At the phonons at Γ and the response to a field (r2SCAN+rVV10) level, indium(III) selenide in P2_1, #4 (temperature: 600, bands: hse06, carriers: electrons, doping: 19) shows a static relative permittivity supplied to AMSET of 22.2 and a polar phonon effective energy ħω_eff of 15 meV.
At the phonons at Γ and the response to a field (r2SCAN+rVV10) level, ordered Bi2Te1.5S1.5 in R3m, #160 shows a static relative permittivity supplied to AMSET of 64.7 and a polar phonon effective energy ħω_eff of 24 meV.
At the phonons at Γ and the response to a field (r2SCAN+U) level, Cu4WO5 in I-4 (temperature: 600, bands: hse06, carriers: holes, doping: 19) shows a static relative permittivity supplied to AMSET of 7.6 and a polar phonon effective energy ħω_eff of 36 meV.
At the phonons at Γ and the response to a field (r2SCAN+rVV10) level, full-Heusler Sr2AuBi (temperature: 600, bands: hse06, carriers: electrons, doping: 19) shows a static relative permittivity supplied to AMSET of 32.6 and a polar phonon effective energy ħω_eff of 14 meV.
According to phonons at Γ and the response to a field (r2SCAN+rVV10), AuAsTe in C2/c (temperature: 300, bands: hse06, carriers: holes, doping: 19) has a static relative permittivity supplied to AMSET of 32.5 and a polar phonon effective energy ħω_eff of 15 meV.
According to phonons at Γ and the response to a field (r2SCAN), In3 S2 in C2/m, #12 (temperature: 900, bands: hse06, carriers: holes, doping: 19) has a static relative permittivity supplied to AMSET of 21.5 and a polar phonon effective energy ħω_eff of 18 meV.
At the phonons at Γ and the response to a field (r2SCAN) level, PtSbAs in P213 (temperature: 900, bands: hse06, carriers: holes, doping: 19) shows a static relative permittivity supplied to AMSET of 33.1 and a polar phonon effective energy ħω_eff of 21 meV.
At the phonons at Γ and the response to a field (r2SCAN) level, Ag1 Cu1 Te4 W1 in I222, #23 (temperature: 600, bands: hse06, carriers: holes, doping: 19) shows a static relative permittivity supplied to AMSET of 9.3 and a polar phonon effective energy ħω_eff of 14 meV.
At the phonons at Γ and the response to a field (r2SCAN) level, Au3 Cu3 Se8 Ta2 in R3m, #160 (temperature: 600, bands: hse06, carriers: holes, doping: 19) shows a static relative permittivity supplied to AMSET of 7.5 and a polar phonon effective energy ħω_eff of 12 meV.
At the phonons at Γ and the response to a field (r2SCAN+rVV10) level, Cs1 Na2 Sb3 Sn3 in P3m1, #156 (temperature: 600, bands: hse06, carriers: electrons, doping: 19) shows a static relative permittivity supplied to AMSET of 14.0 and a polar phonon effective energy ħω_eff of 15 meV.
At the phonons at Γ and the response to a field (r2SCAN+rVV10) level, galena (lead sulfide) in Fm-3m, #225 (temperature: 300, bands: hse06, carriers: holes, doping: 19) shows a static relative permittivity supplied to AMSET of 193.7 and a polar phonon effective energy ħω_eff of 28 meV.
According to phonons at Γ and the response to a field (r2SCAN+rVV10), Cu1 Na2 Sb1 in Cmcm, #63 (temperature: 600, bands: hse06, carriers: holes, doping: 19) has a static relative permittivity supplied to AMSET of 15.4 and a polar phonon effective energy ħω_eff of 19 meV.
At the phonons at Γ and the response to a field (r2SCAN) level, Pt1 Sn1 Zr1 in F-43m, #216 (temperature: 300, bands: hse06, carriers: holes, doping: 19) shows a static relative permittivity supplied to AMSET of 19.7 and a polar phonon effective energy ħω_eff of 25 meV.
According to phonons at Γ and the response to a field (r2SCAN+rVV10), Te3S in P3121 (temperature: 300, carriers: electrons, doping: 19) has a static relative permittivity supplied to AMSET of 23.7 and a polar phonon effective energy ħω_eff of 13 meV.
At the phonons at Γ and the response to a field (r2SCAN+rVV10) level, Ag5 Ba2 La1 Se6 in C2/m, #12 shows a static relative permittivity supplied to AMSET of 14.0 and a polar phonon effective energy ħω_eff of 19 meV.
At the phonons at Γ and the response to a field (r2SCAN+U) level, Ag3Cu5O4 in C2/m (temperature: 600, bands: hse06, carriers: electrons, doping: 19) shows a static relative permittivity supplied to AMSET of 8.6 and a polar phonon effective energy ħω_eff of 18 meV.
At the phonons at Γ and the response to a field (r2SCAN+rVV10) level, Cd1 Te2 in Pa-3, #205 (temperature: 600, bands: hse06, carriers: holes, doping: 19) shows a static relative permittivity supplied to AMSET of 21.0 and a polar phonon effective energy ħω_eff of 14 meV.
At the phonons at Γ and the response to a field (r2SCAN+U) level, NaLiAg6Ni2Pd2O12 in R3 (temperature: 600, bands: hse06, carriers: electrons, doping: 19) shows a static relative permittivity supplied to AMSET of 14.0 and a polar phonon effective energy ħω_eff of 43 meV.
At the phonons at Γ and the response to a field (r2SCAN) level, Ag2InAlO4 in P-3m1 shows a static relative permittivity supplied to AMSET of 9.8 and a polar phonon effective energy ħω_eff of 63 meV.
At the phonons at Γ and the response to a field (r2SCAN) level, Ba1 S3 Sn1 in Pnma, #62 (temperature: 900, bands: hse06, carriers: holes, doping: 19) shows a static relative permittivity supplied to AMSET of 16.3 and a polar phonon effective energy ħω_eff of 30 meV.
According to phonons at Γ and the response to a field (r2SCAN+U), Cs1 Cu1 O1 in Cmcm, #63 (temperature: 300, bands: hse06, carriers: holes, doping: 19) has a static relative permittivity supplied to AMSET of 8.9 and a polar phonon effective energy ħω_eff of 16 meV.
At the phonons at Γ and the response to a field (r2SCAN+rVV10) level, Sb1 Se1 in P2_1/m, #11 (temperature: 600, bands: hse06, carriers: electrons, doping: 19) shows a static relative permittivity supplied to AMSET of 103.6 and a polar phonon effective energy ħω_eff of 17 meV.
At the phonons at Γ and the response to a field (r2SCAN) level, Sb2 Zn1 in P4_12_12, #92 (temperature: 900, bands: hse06, carriers: electrons, doping: 19) shows a static relative permittivity supplied to AMSET of 13.6 and a polar phonon effective energy ħω_eff of 20 meV.
According to phonons at Γ and the response to a field (r2SCAN), CuGaSnTe4 in I-4 (temperature: 600, bands: hse06, carriers: electrons, doping: 19) has a static relative permittivity supplied to AMSET of 14.4 and a polar phonon effective energy ħω_eff of 19 meV.